DFT results

silicon (100)-(2×1) surface, dimer dangling bonds each saturated by one H, reaction Si-H* + Hf(MeCp)2Me(OMe) → Si-Hf(MeCp)2(OMe)* + CH4 (ligand exchange on a hydrogen-ended surface), 1.18 nm² surface cell by transition-state theory on ωB97M-V//r2SCAN+rVV10 (remark: not checked against measurements) => log₁₀ of the first-order rate constant for reaction from the adsorbed state, in s⁻¹, at 100 °C -8.3, log₁₀ of the first-order rate constant for reaction from the adsorbed state, in s⁻¹, at 200 °C -3.7, log₁₀ of the first-order rate constant for reaction from the adsorbed state, in s⁻¹, at 300 °C -0.7, log₁₀ of the first-order rate constant for reaction from the adsorbed state, in s⁻¹, at 400 °C 1.4
solid Ru(C7H7O)(C5H5) (C7H7O has SMILES CC([O-])=C1C=CC=C1), molecular crystal, space group P21/c, 4 formula units per primitive cell by rev-vdW-DF2 (remark: this method missed its lab check on differences between like compounds; this functional's sublimation energies depend on the pseudopotentials) => energy of sublimation in the static-lattice approximation 112.3 kJ mol⁻¹, ΔH_sub(298 K) estimated as ΔE_static − 2RT 107.4 kJ mol⁻¹, cohesive energy of the crystal relative to unrelaxed molecules 116.7 kJ mol⁻¹, energy change on relaxing an isolated molecule from its crystal geometry -4.4 kJ mol⁻¹